Compound, Space group, Case, Functional, Remark, Largest local magnetic moment (spin contribution) [μB], experiment
magnesium tantalate, No. 136, "Mo-on-Ta substitution (Mo(Ta)), 1 out of 8", PBE, doubtful, 0.823, -
NaCrSe2, R-3m, "(11-20) surface, 7.4 Å film", PBEsol0, -, 3.112, -
CrFeBr6, No. 146, "2D sheet, 1 ML", LDA, not the ground state, 3.732, -
RbVF3, Pm-3m, -, PBE, -, 3.012, -
polar corundum GaFeO3, -, -, SCAN, not the ground state, 4.148, "GaFeO3 (Pc2_1n, Pna21): ordered moment 3.9 μB (for Fe, Fe1 site)"
europium(II) sulfide (001), No. 225, 5.7 Å thick, PBEsol, -, 6.597, -
Mg7Ge7CN13, R3, -, PBE+D3(BJ), -, 0.277, -
cubic Laves phase dysprosium dialuminide, -, -, PBE, -, 4.633, "ordered moment 9.5 μB (C15, for Dy, neutron diffraction)"